Simulation summary

[DFT (PBEsol)] ordered Ta0.5Nb0.5Cr2 [F-43m, no. 216]: bulk modulus = 254 GPa
[SevenNet-0 (machine-learned potential)] NbV3O10 [P1, no. 1]: bulk modulus = 14 GPa
[PET-MAD-S 1.6 (machine-learned potential)] KBiIn2I5Cl [P1, no. 1]: bulk modulus = 10 GPa
[optPBE-vdW] Zr3As [Pm-3n, no. 223]: bulk modulus = 104 GPa
[DFT (PBEsol)] BaAuPb3 [I4mm, no. 107]: bulk modulus = 47 GPa
[rigid-ion Morse (force field)] Mg4SnGeO8 [F-43m]: bulk modulus = 152 GPa
[rVV10] AlPSe3 [C2/m, no. 12]: bulk modulus = 24 GPa
[DFT (PBEsol)] ScPd5Si [P4/mmm, no. 123]: bulk modulus = 178 GPa
[r2SCAN meta-GGA] ordered CoSn0.25Si1.75 [P-43m, no. 215]: bulk modulus = 182 GPa
[r2SCAN meta-GGA] Ba2Hg3Ga [Pmm2]: bulk modulus = 31 GPa
[DFT (PBEsol)] Mg4RhCu3 [P4/mmm]: bulk modulus = 87 GPa
[DFT (PBEsol)] ordered LiGaSe0.5S0.5Te [P1, no. 1]: bulk modulus = 35 GPa